neutral hydrolysis of the Si–N bond in SiH3-NHSiH3 (a cluster model of H-rich nitride or polysilazane) in aqueous solution, 3 further explicit waters, in pure water, associative path by DLPNO-CCSD(T)/CBS//B3LYP-D4 plus ωB97M-V/SMD solvation (remark: this method missed its lab check; the change with temperature is unreliable; ωB97M-V's Si-N barriers are far below those from measured etch rates) -> base-10 logarithm of the per-bond Eyring rate (s⁻¹) in neat water at 80 °C -4.7, base-10 logarithm of the per-bond Eyring rate (s⁻¹) in neat water at 160 °C -2.9
aqueous Ge-Si scission with H3PO4 as the etching species (Ge(SiH3)(OH)2-SiH3 cluster for SiGe), 3 further explicit waters, etchant at 1 mol/L, direct path with no adduct by ωB97M-V/C-PCM//B3LYP-D4 (remark: this method missed its lab check; the change with temperature is unreliable; ωB97M-V's barriers for Ge and SiGe are far above those from measured etch rates) -> common logarithm of the transition-state theory (TST) rate per bond per second in 1 molar etchant at 80 °C -13.8, common logarithm of the transition-state theory (TST) rate per bond per second in 1 molar etchant at 160 °C -11.0
H3O⁺-assisted cleavage of the Si–O bond by HF in water for the Si(OSiH3)3-OH cluster model of SiO2, 3 further explicit waters, etchant at 1 mol/L, its parts already together, associative path by LC-ωPBE-D3(BJ)/SMD//B3LYP-D4 (remark: this method missed its lab check; the change with temperature is unreliable) -> log₁₀(k_TST/s⁻¹) per bond (80 °C, [preassociated etchant] = 1 M) -0.4
the aqueous cleavage of the Si-C bond of Si(OSiH3)3-CH3 (a cluster model of a low-k organosilicate) by F⁻ with NH4⁺, 3 further explicit waters, etchant at 1 mol/L, its parts already together, direct path with no adduct by ωB97M-V/C-PCM//B3LYP-D4 (remark: this method missed its lab check; the change with temperature is unreliable) -> log₁₀(k_TST/s⁻¹) per bond (80 °C, [preassociated etchant] = 1 M) -16.9
the aqueous cleavage of the Si-O bond of SiF3-OGe(OH)3 (a cluster model of SiGe's oxide) by acid hydrolysis with H3O⁺, 3 further explicit waters, etchant at 1 mol/L, associative path by ωB97M-V/C-PCM//B3LYP-D4 (remark: this method missed its lab check; the change with temperature is unreliable; probably too high, as the hydronium must stay beside the bond) -> common logarithm of the transition-state theory (TST) rate per bond per second in 1 molar etchant at 80 °C -0.9, common logarithm of the transition-state theory (TST) rate per bond per second in 1 molar etchant at 160 °C -0.5
the aqueous cleavage of the Zn-O bond of Zn(OH)(H2O)2-OGa(OH)2(H2O) (a cluster model of an oxide of In, Ga, Zn or Sn, such as IGZO or ITO) by H3PO4, 3 further explicit waters, etchant at 1 mol/L, a path on which the metal first binds the new group by ωB97M-V/C-PCM//B3LYP-D4 (remark: this method missed its lab check; the change with temperature is unreliable; the metal has fewer neighbors than in many solids, so may react far more easily than its film; the metal may hold too few waters; ωB97M-V's barriers on metals are below measured ones; forms with a further bridge, which can be much lower, were left out) -> common logarithm of the transition-state theory (TST) rate per bond per second in 1 molar etchant at 80 °C 9.7, common logarithm of the transition-state theory (TST) rate per bond per second in 1 molar etchant at 160 °C 10.2
aqueous Si-Ge scission with HF as the etching species (SiF3-GeH3 cluster for SiGe), 3 further explicit waters, etchant at 1 mol/L, associative path by r2SCAN-D4/SMD//B3LYP-D4 (remark: this method missed its lab check; the change with temperature is unreliable; a lower path may exist; ωB97M-V's barriers for Ge and SiGe are far above those from measured etch rates) -> common logarithm of the transition-state theory (TST) rate per bond per second in 1 molar etchant at 80 °C 0.1
the aqueous cleavage of the Ge-Si bond of GeH2(SiH3)-SiH3 (a cluster model of SiGe) by HF2⁻, 3 further explicit waters, etchant at 1 mol/L, direct path with no adduct by ωB97M-V/C-PCM//B3LYP-D4 (remark: this method missed its lab check; the change with temperature is unreliable; ωB97M-V's barriers for Ge and SiGe are far above those from measured etch rates) -> common logarithm of the transition-state theory (TST) rate per bond per second in 1 molar etchant at 80 °C -13.2
NH3-induced Ge-H cleavage in GeH(GeH3)2-H (Ge cluster model, aqueous), 3 further explicit waters, etchant at 1 mol/L, direct path with no adduct by ωB97M-V/C-PCM//B3LYP-D4 (remark: this method missed its lab check; the change with temperature is unreliable; ωB97M-V's barriers for Ge and SiGe are far above those from measured etch rates) -> common logarithm of the transition-state theory (TST) rate per bond per second in 1 molar etchant at 80 °C -17.2
aqueous cleavage of the Hf-O bond of Hf(OH)3-OY(OH)2(H2O) (a cluster model of doped or mixed HfO2) by HF2⁻, 3 further explicit waters, etchant at 1 mol/L, a path on which the metal first binds the new group by PBE0-D3(BJ)/SMD//B3LYP-D4 (remark: this method missed its lab check; the change with temperature is unreliable; rough, as its top isn't a saddle; the metal has fewer neighbors than in many solids, so may react far more easily than its film; the metal may hold too few waters; ωB97M-V's barriers on metals are below measured ones; forms with a further bridge, which can be much lower, were left out) -> common logarithm of the transition-state theory (TST) rate per bond per second in 1 molar etchant at 80 °C 6.7
oxidation of the Si–H bond in Si(OH)3-H by H2O2 in aqueous solution, 3 further explicit waters, etchant at 1 mol/L, multistep oxidation by DLPNO-CCSD(T)/CBS//B3LYP-D4 plus ωB97M-V/SMD solvation (remark: this method missed its lab check; the change with temperature is unreliable) -> common logarithm of the transition-state theory (TST) rate per bond per second in 1 molar etchant at 80 °C -7.5
rupture of the Si–N bond of Si(NHSiH3)2(OH)-NHSiH3 (a molecular model of silicon nitride) by the OH⁻ anion together with the N(CH3)4⁺ cation in water, 3 further explicit waters, etchant at 1 mol/L, its parts already together, associative path by PBE0-D3(BJ)/SMD//B3LYP-D4 (remark: this method missed its lab check; the change with temperature is unreliable; ωB97M-V's Si-N barriers are far below those from measured etch rates) -> log₁₀(k_TST/s⁻¹) per bond (80 °C, [preassociated etchant] = 1 M) 3.1
splitting of Ge(OH)3-OSi(OH)3 (model cluster for the oxide of SiGe) at its Ge–O bond with OH⁻ as the etchant in aqueous medium, 3 further explicit waters, etchant at 1 mol/L, associative path by PBE0-D3(BJ)/SMD//B3LYP-D4 (remark: this method missed its lab check; the change with temperature is unreliable) -> common logarithm of the transition-state theory (TST) rate per bond per second in 1 molar etchant at 80 °C 8.8
aqueous cleavage of the Si-O bond of Si(C2H5)(OH)2-OSiH3 (a cluster model of a low-k film or a silane's monolayer) by HF with H3O⁺, 3 further explicit waters, etchant at 1 mol/L, its parts already together, associative path by LC-ωPBE-D3(BJ)/SMD//B3LYP-D4 (remark: this method missed its lab check; the change with temperature is unreliable) -> log₁₀(k_TST/s⁻¹) per bond (80 °C, [preassociated etchant] = 1 M) 1.2
water-induced Si–O bond rupture in a low-κ organosilicate modeled as a Si(CH3)2(OH)-OSi(OH)3 cluster in aqueous solution, 3 further explicit waters, in pure water, associative path by ωB97M-V/C-PCM//B3LYP-D4 (remark: this method missed its lab check; the change with temperature is unreliable) -> base-10 logarithm of the per-bond Eyring rate (s⁻¹) in neat water at 80 °C -9.3, base-10 logarithm of the per-bond Eyring rate (s⁻¹) in neat water at 160 °C -7.0
the aqueous cleavage of the Si-O bond of Si(OSiH3)2(NH2)-OSiH3 (a cluster model of silicon oxynitride) by HF, 3 further explicit waters, etchant at 1 mol/L, associative path by LC-ωPBE-D3(BJ)/SMD//B3LYP-D4 (remark: this method missed its lab check; the change with temperature is unreliable; probably overstates the barrier, as another protonated group would leave first) -> common logarithm of the transition-state theory (TST) rate per bond per second in 1 molar etchant at 80 °C 6.3
Si-C bond breaking by HF in the water-solvated Si(CH3)2(OH)-CH3 cluster model of a low-permittivity organosilicate, 3 further explicit waters, etchant at 1 mol/L, dissociative path by r2SCAN-D4/SMD//B3LYP-D4 (remark: this method missed its lab check; the change with temperature is unreliable) -> common logarithm of the transition-state theory (TST) rate per bond per second in 1 molar etchant at 80 °C -9.5
wet chemical oxidation of the Ga-As bond in GaAs (cluster model Ga(OH)2(H2O)-AsH2) by aqueous H2O2, 2 further explicit waters, etchant at 1 mol/L, multistep oxidation by ωB97M-V/C-PCM//B3LYP-D4 (remark: this method missed its lab check; the change with temperature is unreliable; B3LYP-D4 and ωB97M-V disagree, so the saddle may be misplaced; probably too high, as this functional overestimates saddles with a long O-O bond; the metal has fewer neighbors than in many solids, so may react far more easily than its film; the metal may hold too few waters; ωB97M-V's barriers on metals are below measured ones) -> common logarithm of the transition-state theory (TST) rate per bond per second in 1 molar etchant at 80 °C -4.0
bond-breaking attack by aqueous F⁻ on the Si–O bond of the Al-silicate model cluster Si(OH)3–OAl(OH)2(H2O), 3 further explicit waters, etchant at 1 mol/L, associative path by PBE0-D3(BJ)/SMD//B3LYP-D4 (remark: this method missed its lab check; the change with temperature is unreliable; the metal has fewer neighbors than in many solids, so may react far more easily than its film; the metal may hold too few waters; forms with a further bridge, which can be much lower, were left out) -> common logarithm of the transition-state theory (TST) rate per bond per second in 1 molar etchant at 80 °C 1.8
the aqueous cleavage of the Si-Br bond of Si(SiH3)3-Br (a cluster model of silicon after a halogen's etch) by water (helped by F⁻), 3 further explicit waters, etchant at 1 mol/L, associative path by PBE0-D3(BJ)/SMD//B3LYP-D4 (remark: this method missed its lab check; the change with temperature is unreliable; rough, as its top isn't a saddle) -> common logarithm of the transition-state theory (TST) rate per bond per second in 1 molar etchant at 80 °C 6.6
H3PO4-assisted hydrolysis of the Si–O bond in Si(OH)3-OHf(OH)3 (hafnium silicate cluster model) in aqueous solution, 3 further explicit waters, etchant at 1 mol/L, associative path by r2SCAN-D4/SMD//B3LYP-D4 (remark: this method missed its lab check; the change with temperature is unreliable; the metal has fewer neighbors than in many solids, so may react far more easily than its film; the metal may hold too few waters; forms with a further bridge, which can be much lower, were left out) -> common logarithm of the transition-state theory (TST) rate per bond per second in 1 molar etchant at 80 °C 0.1, common logarithm of the transition-state theory (TST) rate per bond per second in 1 molar etchant at 160 °C 2.2
the aqueous cleavage of the Si-O bond of SiF3-OSi(CH3)3 (a cluster model of a silylated oxide or low-k film) by HF2⁻, 3 further explicit waters, etchant at 1 mol/L, associative path by LC-ωPBE-D3(BJ)/SMD//B3LYP-D4 (remark: this method missed its lab check; the change with temperature is unreliable; rough, as its top isn't a saddle) -> common logarithm of the transition-state theory (TST) rate per bond per second in 1 molar etchant at 80 °C 6.2
aqueous Ge-O scission with H3PO4 as the etching species (Ge(OH)3-OGeH3 cluster for GeO2), 3 further explicit waters, etchant at 1 mol/L, associative path by LC-ωPBE-D3(BJ)/SMD//B3LYP-D4 (remark: this method missed its lab check; the change with temperature is unreliable) -> common logarithm of the transition-state theory (TST) rate per bond per second in 1 molar etchant at 80 °C 5.0, common logarithm of the transition-state theory (TST) rate per bond per second in 1 molar etchant at 160 °C 4.3
the aqueous cleavage of the Si-N bond of Si(NH2)3-N(SiH3)2 (a cluster model of silicon nitride) by OH⁻ with N(CH3)4⁺, 3 further explicit waters, etchant at 1 mol/L, its parts already together, associative path by PBE0-D3(BJ)/SMD//B3LYP-D4 (remark: this method missed its lab check; the change with temperature is unreliable; ωB97M-V's Si-N barriers are far below those from measured etch rates) -> log₁₀(k_TST/s⁻¹) per bond (80 °C, [preassociated etchant] = 1 M) 3.0